{"compound": "low-density amorphous InGaZnO₄ (5.24 g/cm³)", "system": "H atom (of a hydroxyl; nearest O at 0.984 and 1.97 Å; its O has Zn at 1.96 Å (which has 3 O), Zn at 2.16 Å (5 O), In at 2.22 Å (3 O)) at interstitial H (charge -1; as a hydroxyl; nearest metals Zn at 2.3 Å, Zn at 2.6 Å, In at 2.9 Å, In at 3.0 Å and In at 3.3 Å)", "method": "LAK on r2SCAN geometries", "remark": "such values missed their lab check, which had only other elements; a learned potential made the glass; metals trap two of the electrons, and in HSE06 such forms are almost never as stable as charge +1", "quadrupole coupling C_Q of ²H [MHz]": 0.244, "field-gradient asymmetry η": 0.03}
{"compound": "amorphous indium gallium zinc oxide with an atomic ratio of In:Ga:Zn = 10:1:1", "system": "H atom (neighbours Ga at 1.59 Å (which has 3 O); nearest O at 2.79 and 2.79 Å) at an O vacancy holding one H (charge -1; as H on metal; the missing O was bonded to 2 In and 1 Ga; nearest metals Ga at 2.0 Å, In at 2.7 Å, In at 3.0 Å, In at 3.1 Å and In at 3.4 Å)", "method": "LAK on r2SCAN geometries", "remark": "such values missed their lab check, which had only other elements; a learned potential made the glass; it may ionize in a larger cell; metals trap two of the electrons, and in HSE06 such forms are almost never as stable as charge +1; includes a lasting rearrangement of the glass", "quadrupole coupling C_Q of ²H [MHz]": 0.071, "field-gradient asymmetry η": 0.01}
{"compound": "amorphous indium gallium zinc oxide with an atomic ratio of In:Ga:Zn = 1:1:4", "system": "H atom (neighbours In at 1.80 Å (which has 4 O), Zn at 1.95 Å (4 O); nearest O at 2.60 and 2.67 Å) at an O vacancy holding one H (charge +1; as H on metal; the missing O was bonded to 1 In, 1 Ga and 1 Zn; nearest metals In at 1.8 Å, Zn at 2.5 Å, Ga at 2.6 Å, In at 3.2 Å and Zn at 3.4 Å)", "method": "HSE06 on r2SCAN geometries", "remark": "such values missed their lab check, which had only other elements; a learned potential made the glass", "quadrupole coupling C_Q of ²H [MHz]": 0.049, "field-gradient asymmetry η": 0.34}
{"compound": "amorphous ternary oxide containing indium and gallium in a mole ratio of 1 to 1", "system": "H atom (of a hydroxyl; nearest O at 0.981 and 1.78 Å; its O has In at 2.18 Å (which has 6 O), In at 2.19 Å (6 O)) at interstitial H (charge +1; as a hydroxyl; nearest metals In at 2.7 Å, In at 2.7 Å, In at 2.7 Å, Ga at 3.0 Å and In at 3.3 Å)", "method": "DFT (r2SCAN)", "remark": "such values missed their lab check, which had only other elements; a learned potential made the glass", "quadrupole coupling C_Q of ²H [MHz]": 0.245, "field-gradient asymmetry η": 0.01}